First-principles data

C1 Li3 O7 Si1 V1 in P21/m by r²SCAN+U -> calculated least direct gap 1.82 eV
Cs1 Cu1 Pu1 Se3 in Cmcm by r²SCAN+rVV10 -> formation energy -1.4 eV/atom